Crystal & Space group & Case & Theory & Surface energy [J m-2] \\
\hline
MnNi$_{2}$ & Immm & (031) slab & DFT-r2SCAN & 2.08 \\
La$_{3}$MgBi$_{5}$ & P6$_{3}$/mcm & (30$\bar{3}$4) slab & r2SCAN+rVV10 & 0.75 \\
Nb$_{2}$V & I4/mmm & (102) slab & DFT-r2SCAN & 2.35 \\
Ca$_{5}$Hg$_{3}$ & I4/mcm & (103) slab & DFT-r2SCAN & 0.63 \\